DFT-PBEsol gives NiPdPt6Ge4 (space group Pm) an a of 6.668 Å, a cell parameter along the b axis of 3.361 Å, a unit cell dimension c of 8.018 Å, a density ρ of 15.03 g/cm^3, a mean nearest-neighbour distance of 2.443 Å and a conventional-cell β of 91.39 deg.

rSCAN gives HfZrSbP (space group P-6m2) (remark: doubtful: it includes the strain energy of another functional's geometry) a formation energy of -1.21 eV/atom.